- rutile titania, Pt_Ti defect, total spin moment of 0 μB in the 0 charge state and 1 μB in the -1 charge state: r2SCAN meta-GGA (remark: depends on the cell's size; this method missed its lab check) transition level above valence band (0/-1) 1.99 eV, transition level below conduction band (0/-1) 0.23 eV
- wurtzite AlN (P63mc), Ca on Al's site next to a vacancy of Al, net spin 1 μB at charge +1 and 0 μB at charge 0: HSE06 hybrid DFT (remark: the same atoms are lower as another defect) transition level above valence band (+1/0) 1.37 eV, transition level below conduction band (+1/0) 4.22 eV
- Ge4SeS3 (#2), Pt_Ge defect, ordered alloy, Wyckoff 2i, site coordination 2 S + 1 Se, d_avg = 2.48 Å: r²SCAN+rVV10 with HSE06 band edges (remark: spin-orbit coupling matters here, and is left out; a charge may not be stable; less sure for a partly filled d or f shell) transition level above valence band (0/-2) 0.74 eV, transition level below conduction band (0/-2) 0.87 eV, transition level above valence band (-2/-4) 1.61 eV, transition level below conduction band (-2/-4) 0.01 eV
- ceria (cerium(IV) oxide) (#225), Se_O defect: HSE06 hybrid DFT (remark: r2SCAN misplaces the host's 4f levels; an unsure finite-size correction; the host's gap may be too narrow) transition level above valence band (+6/0) 2.19 eV, transition level below conduction band (+6/0) 1.44 eV
- bixbyite scandium(III) oxide, Si_i defect: HSE06 hybrid DFT (remark: a lower state may be missing; a charge may not be stable; the host's gap may be too narrow; this method missed its lab check) transition level above valence band (+2/+1) 4.56 eV, transition level below conduction band (+2/+1) 1.15 eV, transition level above valence band (+1/0) 4.57 eV, transition level below conduction band (+1/0) 1.15 eV
- Y3Al5O12 garnet, Nb_Y defect: HSE06 hybrid DFT (remark: less sure for a partly filled d or f shell; the carriers may be the host's own; a charge may not be stable; the host's gap may be too narrow) transition level above valence band (0/-1) 5.94 eV, transition level below conduction band (0/-1) 0.34 eV
- monoclinic ZrO2 (P21/c), Au on Zr's site, net spin 1 μB at charge -2 and 0 μB at charge -3, in a metastable form at charge -2: HSE06 hybrid DFT (remark: it has rearranged away from the named sites) transition level above valence band (-2/-3) 2.93 eV, transition level below conduction band (-2/-3) 2.36 eV
- rhombohedral lanthanum aluminum oxide, V_La defect, total spin moment of 4 μB in the +1 charge state and 3 μB in the 0 charge state: HSE06 hybrid DFT (remark: the spin is unsure) transition level above valence band (+1/0) 0.26 eV, transition level below conduction band (+1/0) 5.21 eV
- an extra Mo atom in amorphous Al3O3N, mean over cells' lowest sites: r²SCAN+rVV10 on r²SCAN geometries (remark: not checked against measurements; a learned potential made the glass) transition level above valence band (+4/+2) 0.89 eV, transition level above valence band (+2/+1) 2.05 eV, transition level above valence band (+1/0) 2.74 eV
- beta-gallia, Zr_Ga-V_Ga pair, on a 4-coordinated Ga (⟨Ga–O⟩ = 1.84 Å) and a 6-coordinated Ga (⟨Ga–O⟩ = 2.00 Å), M = 1 μB (q = -1) and 0 μB (q = -2), metastable structure at q = -1, -2: HSE06 hybrid DFT (remark: one charge is never the lowest (negative U)) transition level above valence band (-1/-2) 2.09 eV, transition level below conduction band (-1/-2) 2.12 eV
- zinc-blende gallium(III) arsenide, Rh_Ga defect, lowest-energy structure taken separately for each charge: DD-r²SCAN (remark: the spin is unsure) transition level above valence band (0/-1) 0.67 eV, pressure coefficient of the transition level's height above the valence band (0/-1) 12 meV/GPa, pressure coefficient of the transition level's depth below the conduction band (0/-1) 102 meV/GPa
- CaF2 (Fm-3m), Au on Ca's site: DD-RSH-CAM (remark: spin-orbit coupling matters here, and is left out; less sure for a partly filled d or f shell; the host's gap may be too wide; this method missed its lab check) transition level above valence band (+1/0) 5.29 eV, transition level below conduction band (+1/0) 8.05 eV, transition level above valence band (0/-1) 6.82 eV, transition level below conduction band (0/-1) 6.52 eV, transition level above valence band (-1/-3) 10.23 eV, transition level below conduction band (-1/-3) 3.11 eV
- α-gallium(III) nitride, Mg_Ga-Mn_Ga pair, lowest-energy structure taken separately for each charge: HSE06 hybrid DFT (remark: not checked against measurements) transition level above valence band (+1/0) 0.88 eV, pressure coefficient of the transition level's height above the valence band (+1/0) 4 meV/GPa, pressure coefficient of the transition level's depth below the conduction band (+1/0) 34 meV/GPa
- amorphous Si2N2O with one added Ir atom, most stable site in each amorphous cell, cell-averaged: HSE06 on r²SCAN geometries (remark: not checked against measurements; a learned potential made the glass; the guest binds to a flaw of the glass in some cells) transition level above valence band (+2/+1) 0.52 eV, transition level above valence band (+1/0) 0.94 eV, transition level above valence band (0/-1) 2.19 eV
- alpha-quartz silicon dioxide (#154), C_O-V_O pair, total spin moment of 1 μB in the +1 charge state and 2 μB in the 0 charge state: r2SCAN meta-GGA (remark: the spin is unsure; this method missed its lab check) transition level above valence band (+1/0) 2.78 eV, transition level below conduction band (+1/0) 3.83 eV
- tetragonal perovskite lead titanium oxide, Pt_Pb defect: DD-RSH-CAM (remark: spin-orbit coupling matters here, and is left out; less sure for a partly filled d or f shell) transition level above valence band (+1/0) 0.42 eV, transition level below conduction band (+1/0) 3.44 eV
- c-boron nitride, H_i defect, total spin moment of 0 μB in the +1 charge state and 1 μB in the 0 charge state: HSE06 hybrid DFT transition level above valence band (+1/0) 3.92 eV, transition level below conduction band (+1/0) 1.87 eV
- Ge4Se3S (#2), Ti_Ge defect, ordered alloy, Wyckoff 2i, site coordination 1 S + 2 Se, d_avg = 2.53 Å: HSE06 hybrid DFT (remark: less sure for a partly filled d or f shell; this method missed its lab check) transition level above valence band (+1/0) 0.62 eV, transition level below conduction band (+1/0) 0.85 eV
- 4H-silicon carbide, B_Si-Ga_Si pair, lowest-energy structure taken separately for each charge: DD-r²SCAN (remark: the pair may not be bound; not checked against measurements) transition level above valence band (-1/-2) 1.21 eV, pressure coefficient of the transition level's height above the valence band (-1/-2) 3 meV/GPa, pressure coefficient of the transition level's depth below the conduction band (-1/-2) 0 meV/GPa
- HfZrO4 (P21), Pd on Hf's site, an ordered alloy: DD-RSH-CAM (remark: less sure for a partly filled d or f shell) transition level above valence band (-2/-3) 4.60 eV, transition level below conduction band (-2/-3) 2.12 eV, transition level above valence band (-3/-4) 5.28 eV, transition level below conduction band (-3/-4) 1.44 eV
- in-layer H interstitial defect in free-standing ML 1T-HfSe2: rev-vdW-DF2 (remark: a shallow level, mostly set by the cell's size; depends on the cell's size; the same atoms are lower as another defect; such values missed their lab check) transition level above valence band (0/-1) 0.17 eV, transition level below conduction band (0/-1) 0.40 eV, transition level relative to the vacuum level (0/-1) -5.52 eV
- zinc-blende BP (F-43m), Br on P's site: HSE06 hybrid DFT transition level above valence band (+2/+1) 0.93 eV, transition level below conduction band (+2/+1) 1.03 eV, transition level above valence band (+1/0) 1.47 eV, transition level below conduction band (+1/0) 0.50 eV
- sinoite (disilicon dinitride oxide), B_Si-O_N pair, lowest-energy structure taken separately for each charge: HSE06 hybrid DFT (remark: the pair may not be bound; not checked against measurements) transition level above valence band (0/-2) 5.69 eV, pressure coefficient of the transition level's height above the valence band (0/-2) 25 meV/GPa, pressure coefficient of the transition level's depth below the conduction band (0/-2) 33 meV/GPa
- Al8SbAs7 (#216), O_Sb defect, atomically ordered alloy: HSE06 hybrid DFT (remark: a charge may not be stable; this method missed its lab check) transition level above valence band (+1/0) 1.13 eV, transition level below conduction band (+1/0) 0.53 eV, transition level above valence band (0/-1) 1.26 eV, transition level below conduction band (0/-1) 0.41 eV
- α-aluminium oxide (#167), Zn_Al-Zn_Al pair, lowest-energy structure taken separately for each charge: r2SCAN meta-GGA (remark: its two charges lie on unlike sites or axes; not checked against measurements) transition level above valence band (0/-1) 0.67 eV, pressure coefficient of the transition level's height above the valence band (0/-1) 5 meV/GPa, pressure coefficient of the transition level's depth below the conduction band (0/-1) 45 meV/GPa
- MgZn7Se8 (#216), Sb_Mg defect, atomically ordered alloy: G₀W₀@r²SCAN + r²SCAN relaxation energies (remark: the host's gap may be too narrow; not converged with the cell's size; not checked against measurements) transition level above valence band (+2/+1) 0.68 eV, transition level above valence band (+1/0) 2.30 eV
- B-Nb2O5 (C2/c), Co on Nb's site: r²SCAN with HSE06 band edges (remark: less sure for a partly filled d or f shell; an unsure finite-size correction; the carriers may be the host's own; a charge may not be stable; the host's gap is unsure; this method missed its lab check) transition level above valence band (+6/+5) 0.45 eV, transition level below conduction band (+6/+5) 3.61 eV
- hexagonal lanthanum(III) oxide (#164), Sn_La defect, total spin moment of 1 μB in the 0 charge state and 0 μB in the -1 charge state: HISS (remark: one charge is never the lowest (negative U); this method missed its lab check) transition level above valence band (0/-1) 3.30 eV, transition level below conduction band (0/-1) 2.59 eV
- Ga7AlAs8 (#216), Fe_Ga defect, ordered alloy, 24g, As×4 at 2.46 Å on average: DD-RSH-CAM (remark: spin-orbit coupling matters here, and is left out; less sure for a partly filled d or f shell; this method missed its lab check) transition level above valence band (0/-1) 0.44 eV, transition level below conduction band (0/-1) 1.27 eV
- lead zirconium oxide (#55), Ru_i defect: r²SCAN with HSE06 band edges (remark: a lower state may be missing; less sure for a partly filled d or f shell; the host's gap is unsure) transition level above valence band (0/-2) 3.15 eV, transition level below conduction band (0/-2) 0.71 eV
- diamond cubic silicon, Al_Si-Te_Si pair, lowest-energy structure taken separately for each charge: HSE06 hybrid DFT transition level above valence band (+1/0) 1.06 eV, pressure coefficient of the transition level's height above the valence band (+1/0) -10 meV/GPa, pressure coefficient of the transition level's depth below the conduction band (+1/0) -8 meV/GPa
- an extra Zr atom in amorphous Si3N4, mean over cells' lowest sites: r²SCAN+rVV10 on r²SCAN geometries (remark: not checked against measurements; a learned potential made the glass; the guest binds to a flaw of the glass in some cells) transition level above valence band (+4/+2) 0.43 eV, transition level above valence band (+2/0) 1.32 eV